Computed values

We ran PET-OMat-S+D3(BJ) (machine-learned potential) on C<sub>2</sub>H<sub>6</sub>Zn in P2<sub>1</sub>/c, no. 14 and found that its cell volume per atom is 9.7 Å³ per atom.
We ran DFT-PBEsol on HfZr<sub>3</sub>Ti<sub>3</sub>Mg in P3m1, no. 156 and found that its cell volume per atom is 20.0 Å³ per atom.
When Ti<sub>10</sub>Si<sub>6</sub>C in P-31m, no. 162 is calculated with DFT-PBEsol, the cell volume per atom is 14.2 Å³ per atom.
When Y<sub>2</sub>ScAlN<sub>4</sub> in C2/m, no. 12 is calculated with DFT (LDA), the cell volume per atom is 11.8 Å³ per atom.